Computed values

When Pd₆Bi₂Te (Immm) is calculated with DFT-r2SCAN, the average QTAIM atomic volume of Pd is 18.7 Å³, the average QTAIM atomic volume of Bi is 21.7 Å³ and the average QTAIM atomic volume of Te is 21.1 Å³.

We ran DFT-r2SCAN on CuMg₂AlSe₄ (I4̄2m) and found that its average QTAIM atomic volume of Cu is 16.2 Å³, its average QTAIM atomic volume of Mg is 6.8 Å³, its average QTAIM atomic volume of Al is 6.4 Å³ and its average QTAIM atomic volume of Se is 38.8 Å³.

When InSn (P21/m) is calculated with DFT-r2SCAN, the average QTAIM atomic volume of In is 26.2 Å³ and the average QTAIM atomic volume of Sn is 28.2 Å³.

We ran DFT-r2SCAN on Sr₂IrNbO₆ (C2/m) and found that its average QTAIM atomic volume of Sr is 15.8 Å³, its average QTAIM atomic volume of Ir is 12.7 Å³, its average QTAIM atomic volume of Nb is 8.8 Å³ and its average QTAIM atomic volume of O is 12.2 Å³.

When Ag₃Au (Pmmm) is calculated with DFT-r2SCAN, the average QTAIM atomic volume of Ag is 16.6 Å³ and the average QTAIM atomic volume of Au is 19.5 Å³.

We ran r2SCAN+U on NaFeW2O8 (P2/c) and found that its average QTAIM atomic volume of Na is 8.1 Å³, its average QTAIM atomic volume of Fe is 7.7 Å³, its average QTAIM atomic volume of W is 8.9 Å³ and its average QTAIM atomic volume of O is 13.4 Å³.

We ran DFT-r2SCAN on B-type Dy₂O₃ and found that its average QTAIM atomic volume of Dy is 13.4 Å³ and its average QTAIM atomic volume of O is 13.8 Å³.

We ran DFT-r2SCAN on Pd₈As₂S (C2/m) and found that its average QTAIM atomic volume of Pd is 15.7 Å³, its average QTAIM atomic volume of As is 13.9 Å³ and its average QTAIM atomic volume of S is 14.8 Å³.

We ran r2SCAN+rVV10 on Sr₂GaO₃Br (P4/nmm) and found that its average QTAIM atomic volume of Sr is 16.4 Å³, its average QTAIM atomic volume of Ga is 7.7 Å³, its average QTAIM atomic volume of O is 13.8 Å³ and its average QTAIM atomic volume of Br is 33.7 Å³.

When CaRhRuO6 (P-31c) is calculated with DFT-r2SCAN, the average QTAIM atomic volume of Ca is 12.5 Å³, the average QTAIM atomic volume of Rh is 10.5 Å³, the average QTAIM atomic volume of Ru is 9.6 Å³ and the average QTAIM atomic volume of O is 13.5 Å³.

When La₂AgZn₃Sn₄ (P4̄m2) is calculated with DFT-r2SCAN, the average QTAIM atomic volume of La is 25.1 Å³, the average QTAIM atomic volume of Ag is 22.5 Å³, the average QTAIM atomic volume of Zn is 18.0 Å³ and the average QTAIM atomic volume of Sn is 27.9 Å³.

We ran r2SCAN+rVV10 on Cs2SrGeCl6 (Fm-3m) and found that its average QTAIM atomic volume of Cs is 40.7 Å³, its average QTAIM atomic volume of Sr is 17.7 Å³, its average QTAIM atomic volume of Ge is 15.5 Å³ and its average QTAIM atomic volume of Cl is 34.5 Å³.

We ran DFT-r2SCAN on Ho₂CF₂ (P3̄m1) and found that its average QTAIM atomic volume of Ho is 14.0 Å³, its average QTAIM atomic volume of C is 18.9 Å³ and its average QTAIM atomic volume of F is 12.3 Å³.

When Mg₃RhAg (Cmcm) is calculated with DFT-r2SCAN, the average QTAIM atomic volume of Mg is 6.8 Å³, the average QTAIM atomic volume of Rh is 35.8 Å³ and the average QTAIM atomic volume of Ag is 29.9 Å³.

We ran r2SCAN+rVV10 on Y₂Te₃ (R3̄) and found that its average QTAIM atomic volume of Y is 16.4 Å³ and its average QTAIM atomic volume of Te is 48.2 Å³.

We ran r2SCAN+rVV10 on Sc3SbTe3 (I4132) and found that its average QTAIM atomic volume of Sc is 11.9 Å³, its average QTAIM atomic volume of Sb is 38.0 Å³ and its average QTAIM atomic volume of Te is 41.8 Å³.

When TlNpVO₆ (C2) is calculated with r2SCAN+U, the average QTAIM atomic volume of Tl is 31.8 Å³, the average QTAIM atomic volume of Np is 15.5 Å³, the average QTAIM atomic volume of V is 7.5 Å³ and the average QTAIM atomic volume of O is 17.6 Å³.

We ran DFT-r2SCAN on LiSn₃Sb(PO₄)₆ (R3) and found that its average QTAIM atomic volume of Li is 4.5 Å³, its average QTAIM atomic volume of Sn is 9.4 Å³, its average QTAIM atomic volume of Sb is 8.4 Å³, its average QTAIM atomic volume of P is 2.7 Å³ and its average QTAIM atomic volume of O is 16.1 Å³.

When PdGaGe (F4̄3m) is calculated with DFT-r2SCAN, the average QTAIM atomic volume of Pd is 19.3 Å³, the average QTAIM atomic volume of Ga is 15.2 Å³ and the average QTAIM atomic volume of Ge is 18.2 Å³.

When SnGe₃I₈ (R3̄m) is calculated with r2SCAN+rVV10, the average QTAIM atomic volume of Sn is 24.2 Å³, the average QTAIM atomic volume of Ge is 19.5 Å³ and the average QTAIM atomic volume of I is 45.1 Å³.

We ran DFT-r2SCAN on Rb₂KCdH₅ (I4/mcm) and found that its average QTAIM atomic volume of Rb is 28.8 Å³, its average QTAIM atomic volume of K is 25.1 Å³, its average QTAIM atomic volume of Cd is 25.3 Å³ and its average QTAIM atomic volume of H is 15.7 Å³.

When Rb₂SnW₃O₁₂ (C2) is calculated with DFT-r2SCAN, the average QTAIM atomic volume of Rb is 29.5 Å³, the average QTAIM atomic volume of Sn is 9.6 Å³, the average QTAIM atomic volume of W is 8.9 Å³ and the average QTAIM atomic volume of O is 15.2 Å³.

When Al₂P₄S₁₃ (P1̄) is calculated with r2SCAN+rVV10, the average QTAIM atomic volume of Al is 4.7 Å³, the average QTAIM atomic volume of P is 10.1 Å³ and the average QTAIM atomic volume of S is 29.5 Å³.

When SnBi₂As₃ (I4/mmm) is calculated with r2SCAN+rVV10, the average QTAIM atomic volume of Sn is 23.0 Å³, the average QTAIM atomic volume of Bi is 25.7 Å³ and the average QTAIM atomic volume of As is 26.4 Å³.